Fe2Rh3Pt2 (C2/m), on the lattice of Ir2Rh3Pt2 / PBEsol / density of states N(E) averaged over approximately E_F ± 0.2 eV 1.246 states/eV per atom / spin polarisation of the electronic states near the Fermi level -0.49 % / max. atomic spin moment m_s 3.046 μB
Cu2HgPbSe2Te2 (C2, no. 5), -2% [001] uniaxial strain / PBEsol / density of states N(E) averaged over approximately E_F ± 0.2 eV 0.272 states/eV per atom / strain-induced change in total energy 0.962 meV/atom / σ (uniaxial, tension positive) -0.530 GPa
CrVCo4Al2 (R-3m, no. 166) / r2SCAN / density of states N(E) averaged over approximately E_F ± 0.2 eV 0.412 states/eV per atom / spin polarisation of the electronic states near the Fermi level 99.56 % / max. atomic spin moment m_s 2.156 μB
ScCo2Ga4 (R-3m, no. 166), using the ScIr2Ga4 cell parameters / rVV10 / density of states N(E) averaged over approximately E_F ± 0.2 eV 0.708 states/eV per atom
Ti3CoPt2Si3 (P3m1, no. 156), -2% equibiaxial strain in (0001) / OFR2 / density of states N(E) averaged over approximately E_F ± 0.2 eV 0.497 states/eV per atom
SrTiH4 (R-3m, no. 166), pressure: 4 GPa / PBEsol / density of states N(E) averaged over approximately E_F ± 0.2 eV 0.339 states/eV per atom
V2Re7 (P-3m1), -0.8% biaxial strain in the (0001) plane / r2SCAN+SOC / density of states N(E) averaged over approximately E_F ± 0.2 eV 0.741 states/eV per atom / strain-induced change in total energy 3.724 meV/atom / mean in-plane stress (negative in compression) -5.231 GPa
As4Te3 (R-3m, no. 166) / LDA / density of states N(E) averaged over approximately E_F ± 0.2 eV 0.084 states/eV per atom
Ti2Cu2Co2ZnAl (P-4m2, no. 115), using the Ti2Ir2Co2ZnAl cell parameters / WC / density of states N(E) averaged over approximately E_F ± 0.2 eV 0.966 states/eV per atom
Heusler MnFe2Si / PBEsol / density of states N(E) averaged over approximately E_F ± 0.2 eV 1.002 states/eV per atom / average electron speed at the Fermi level 1.343 10⁵ m/s / spin polarisation of the electronic states near the Fermi level 98.08 % / max. atomic spin moment m_s 2.429 μB / magnetocrystalline anisotropy K per atom (K > 0 for an easy axis) 0.000 meV/atom / magneto-crystalline anisotropy energy (MAE) per volume (positive values favour an easy axis) 0.000 MJ/m³
PbSn2ZnTe4 (P4mm, no. 99), pressure: 6 GPa / r2SCAN / density of states N(E) averaged over approximately E_F ± 0.2 eV 0.197 states/eV per atom
ZrWGe (P4/nmm, no. 129) / r2SCAN / density of states N(E) averaged over approximately E_F ± 0.2 eV 0.620 states/eV per atom
ordered Sn2.5Si1.5C (Imm2, no. 44) / vdW-DF2 / density of states N(E) averaged over approximately E_F ± 0.2 eV 0.241 states/eV per atom
RuNi3Al4 (P4/mmm, no. 123) / HSE06 / density of states N(E) averaged over approximately E_F ± 0.2 eV 0.275 states/eV per atom / Voigt–Reuss–Hill shear modulus 101.3 GPa / aggregate Young's modulus Y (VRH) 257.3 GPa / elastic stiffness c11 285.6 GPa / elastic stiffness c12 129.4 GPa / elastic stiffness c13 141.9 GPa
Al3N2As (I-4m2, no. 119) / r2SCAN+D4 / density of states N(E) averaged over approximately E_F ± 0.2 eV 0.048 states/eV per atom
PdInSn (R3m), on the lattice of AgInSn / r2SCAN / density of states N(E) averaged over approximately E_F ± 0.2 eV 0.415 states/eV per atom / average electron speed at the Fermi level 7.994 10⁵ m/s
Ge2SiC (R3m) / PBEsol / density of states N(E) averaged over approximately E_F ± 0.2 eV 0.198 states/eV per atom / Voigt–Reuss–Hill shear modulus 48.02 GPa / aggregate Young's modulus Y (VRH) 123.8 GPa / elastic stiffness c11 141.6 GPa / elastic stiffness c12 48.13 GPa / elastic stiffness c13 75.87 GPa
ZnGa3 (P4/mmm, no. 123), +1% [110] uniaxial strain / r2SCAN / density of states N(E) averaged over approximately E_F ± 0.2 eV 0.371 states/eV per atom / average electron speed at the Fermi level 12.63 10⁵ m/s / σ (uniaxial, tension positive) 0.878 GPa
Cd3In2Al (Cmmm, no. 65), -3.6% equibiaxial strain in (001) / HSE06 / density of states N(E) averaged over approximately E_F ± 0.2 eV 0.296 states/eV per atom
Sc3O (P63/mcm, no. 193) / r2SCAN / density of states N(E) averaged over approximately E_F ± 0.2 eV 0.906 states/eV per atom / Voigt–Reuss–Hill shear modulus 55.06 GPa / aggregate Young's modulus Y (VRH) 136.2 GPa / elastic stiffness c11 153.0 GPa / elastic stiffness c12 64.10 GPa / elastic stiffness c13 36.10 GPa
Hf4BO3 (Pm-3m, no. 221) / HSE06 / density of states N(E) averaged over approximately E_F ± 0.2 eV 0.334 states/eV per atom
YbScRh2Te2 (P-4m2, no. 115), +1% equibiaxial strain in (001) / r2SCAN-L / density of states N(E) averaged over approximately E_F ± 0.2 eV 0.588 states/eV per atom / strain-induced change in total energy 2.023 meV/atom / mean in-plane stress (negative in compression) 1.617 GPa
CaZnSi (P63/mmc, no. 194), -0.75% equibiaxial strain in (0001) / HSE06 / density of states N(E) averaged over approximately E_F ± 0.2 eV 0.113 states/eV per atom
Ru2AgCu5 (P3m1, no. 156), -1.5% [0001] uniaxial strain / PBEsol / density of states N(E) averaged over approximately E_F ± 0.2 eV 0.808 states/eV per atom / strain-induced change in total energy 2.278 meV/atom / σ (uniaxial, tension positive) -3.729 GPa